DFT results

crystal; system; method; remark; activation barrier from the adsorbed reactant [eV]
cleavage of chain-like *C6 into 2 *CCC on the (10-15) facet of Ru; chain-C6: a chain of bare carbon atoms; r2SCAN+rVV10//rev-vdW-DF2; the same calculation in rev-vdW-DF2 missed its lab check; 1.24